When CoCu2 in Fm-3m is calculated with GGA-PBEsol, the heat of formation is 0.75 eV atom⁻¹. We ran GGA-PBE on AlPO4 in P21 and found that its heat of formation is -2.56 eV atom⁻¹. As measured, AlPO4 (phase not stated) has a formation enthalpy of -1733.8 kJ/mol, or -2.9949 eV/atom (single crystal, 298 K). When LiBeIrCu in F-43m is calculated with GGA-PBE (remark: doubtful: it includes the strain energy of another functional's geometry), the heat of formation is -0.20 eV atom⁻¹. When MnFe2Ni in P4/mmm is calculated with GGA-PBE (remark: doubtful: it includes the strain energy of another functional's geometry), the heat of formation is 0.08 eV atom⁻¹. We ran DFT-LDA on Al2NP in Pmn21 and found that its heat of formation is -0.94 eV atom⁻¹. We ran PBE+D3(BJ) on AlInGa2S6 in R3 and found that its heat of formation is -0.77 eV atom⁻¹. We ran vdW-DF-C09 on HfZrO4 in Pban (remark: doubtful: it includes the strain energy of another functional's geometry) and found that its heat of formation is -3.77 eV atom⁻¹. When anatase hafnium dioxide is calculated with GGA-PBEsol, the heat of formation is -3.65 eV atom⁻¹. When HfO2 (monoclinic, P21/c) is measured, the formation enthalpy is -1140 kJ/mol (298 K). When a 2D slab of CdTeMoO6 in P-42_1m (1 layer) is calculated with PBE+D3(BJ), the heat of formation is -1.51 eV atom⁻¹. When SnSi5Ge3C3 in Pm is calculated with PET-MAD-S 1.6 (machine-learned potential), the heat of formation is 0.30 eV atom⁻¹. When SnGe4Te5 in Cm is calculated with SevenNet-l3i5 (machine-learned potential), the heat of formation is -0.13 eV atom⁻¹. When Zn4SeTe3 in Amm2 is calculated with MACE-MPA-0 (machine-learned potential), the heat of formation is -0.54 eV atom⁻¹. When a 2D slab of Ti2Sn2S4TeSe3 is calculated with GGA-PBE, the heat of formation is -0.69 eV atom⁻¹. When VTaC2 in P-6 is calculated with GGA-PBEsol, the heat of formation is -0.03 eV atom⁻¹. We ran GGA-PBE on L10 AuAg in P4/mmm and found that its heat of formation is -0.07 eV atom⁻¹. When Ag0.5Au0.5 (alloy, Fm-3m) is measured, the formation enthalpy is -0.95 kcal/mol (solid solution). When titania in P3_221 is calculated with revPBE (remark: doubtful: it includes the strain energy of another functional's geometry), the heat of formation is -2.95 eV atom⁻¹. In the lab, TiO2 (phase not stated) shows a formation enthalpy of -224.6 kcal/mol, or -3.247 eV/atom.